First-principles data

| Compound | Case | Functional | Remark | Result |
|---|---|---|---|---|
| the reactant complex of the gas-phase insertion CoCl2 + SiF2 → Co(SiClF2)Cl | quartet | PW6B95-D3(BJ)//ωB97X-D3(BJ) | not checked against measurements | H_rel (298 K, separated reactants as zero) -60.7 kJ/mol |
| CH3CHCH2 adsorbate on the silicon-terminated (111) face of CoSi2 already covered by 16.1 additional silicon atoms per square nanometer | 1.12 nm² cell | rev-vdW-DF2 | - | total net Bader charge summed over the adsorbate atoms -1.08 e; ΔWF on adsorption -0.59 eV; highest harmonic vibrational frequency of the adsorbate 2997 cm^-1 |
| amorphous In-Ga-Zn-O (In:Ga:Zn = 2:3:1) | O atom (bonded to 1 In and 2 Ga; 2.72 Å from the defect) at an O vacancy holding one H (charge -1; as H on metal; the missing O was bonded to 3 In and 1 Ga; nearest metals Ga at 2.0 Å, In at 2.3 Å, In at 2.3 Å, In at 2.4 Å and Ga at 2.8 Å) | r2SCAN meta-GGA | such values missed their lab check; a learned potential made the glass; it may ionize in a larger cell; metals trap two of the electrons, and in HSE06 such forms are almost never as stable as charge +1; includes a lasting rearrangement of the glass | ¹⁷O quadrupole coupling constant (C_Q) 5.72 MHz; electric field gradient asymmetry parameter 0.26 |
| Ru(0001) with one hcp-bound O atom per four top-layer Ru atoms (2×2 periodicity) | C atom (in C6H5S; bonded to H and 2 C, and to O of the surface) of reacted PhSH (split into C6H5S (on O and Ru) and H (on Ru)), coverage 0.99 per nm² | RPBE ΔSCF on r2SCAN+rVV10 geometries | not checked against measurements; other products may be lower | core-level C 1s binding-energy shift (relative to C bonded to H and 2 C in gaseous PhSH, C-C 1.39 to 1.40 Å, after adding the adsorbate-free surface's work function) 0.47 eV |